| Crystal | Space group | Method | Band gap by PBE0 [eV] | measured |
|---|---|---|---|---|
| cubic hafnia | Fm-3m | PBE0 | 6.16 | HfO2 (monoclinic, P21/c): band gap 5.7 eV |
| Ga7Mg16BiAg8Te32 | I-42m | PBE0 | 2.28 | - |
| Rb5As2Br2 | Cmce | PBE0 | 1.36 | - |
| Ag16BiGa7Al8Se32 | I-4 | PBE0 | 2.11 | - |
| Ta3YO9 | P21/m | PBE0 | 5.68 | - |